DFT results

With DFT (PBEsol), we obtain for WMo₂Si₆(001) surface in Immm (film thickness 9.6 Å) an average distance from each atom to its closest neighbor of 2.552 angstrom, a slab thickness between the outermost nuclei of 7.881 angstrom and a separation of the closest pair of atoms of 2.506 angstrom. Calculations on an ultrathin sheet of Hf₂ZrSe₆ in C2/m (2L) with PBE+D3(BJ) yield an average distance from each atom to its closest neighbor of 2.672 angstrom, a vertical distance between the top and bottom atoms of 9.271 angstrom and an average interlayer spacing of 6.087 angstrom. With PBE+D3(BJ), we obtain for an ultrathin sheet of ε-InSe in P-6m2 (2L) an average distance from each atom to its closest neighbor of 2.662 angstrom, a vertical distance between the top and bottom atoms of 13.70 angstrom and an average interlayer spacing of 8.322 angstrom. Calculations on MoRu(11-20) surface in P-6m2 (film thickness 4.1 Å) with DFT (PBEsol) yield an average distance from each atom to its closest neighbor of 2.519 angstrom, a slab thickness between the outermost nuclei of 2.511 angstrom and a separation of the closest pair of atoms of 2.487 angstrom. With DFT (PBE), we obtain for In₂AlAs₃(11-20) surface in P3m1 (film thickness 4.3 Å) an average distance from each atom to its closest neighbor of 2.528 angstrom, a slab thickness between the outermost nuclei of 2.853 angstrom and a separation of the closest pair of atoms of 2.423 angstrom. With DFT (PBE), we obtain for the (10-10) surface of wurtzite GaP in P63mc (10.1 Å film) an average distance from each atom to its closest neighbor of 2.338 angstrom, a slab thickness between the outermost nuclei of 8.282 angstrom and a separation of the closest pair of atoms of 2.272 angstrom. With DFT (PBE), we obtain for the (110) surface of PbGe in F-43m (18.2 Å film) an average distance from each atom to its closest neighbor of 2.776 angstrom, a slab thickness between the outermost nuclei of 16.56 angstrom and a separation of the closest pair of atoms of 2.751 angstrom. With DFT (PBE), we obtain for the (11-20) surface of Sn5S2Se3 in R-3m (4.2 Å film) an average distance from each atom to its closest neighbor of 2.716 angstrom, a slab thickness between the outermost nuclei of 2.118 angstrom and a separation of the closest pair of atoms of 2.652 angstrom.